θ-manganese mononitride (space group I4/mmm), Ni-for-Mn substitution, on 1 of 16 sublattice sites
functional: HSE
remark: doubtful
net spin moment of the cell: 2.671 μB

wolframite-type scandium orthotantalate, Pt-for-Sc substitution, 25% Pt doping
functional: r2SCAN+D3(BJ)-ATM
net spin moment of the cell: 1 μB
largest spin moment on one atom: 0.564 μB